Simulation summary

Formula  Symmetry  System  Functional  Remark  Result
rhombohedral Pd2ZrSrSb2  R3m  -  GGA-PBEsol  -  formation energy -0.87 eV atom⁻¹
Sn2SSe3  -  sheet  DFT-LDA  doubtful  valence band maximum below the vacuum level 6.38 eV